Calculated properties

We ran rev-vdW-DF2 on SiHCl3(ads) → SiCl3(ads) + H(ads) on iPr-amd-precovered (1.3 nm⁻²) Ni/Si-terminated NiSi(111) (1.54 nm² cell, iPr-amd: N,N'-diisopropylacetamidinate) (remark: the layer rearranges into a higher form than its reference, and a lower one may exist) and found that its length of the breaking Si-H bond in the transition state is 1.56 Å, its abs(ν_imag) at the TS, rigid slab is 102 cm^-1, its Q_ads^TS (Bader, net) is -0.23 e and its zero-point vibrational energy correction to the forward reaction barrier is -0.05 eV.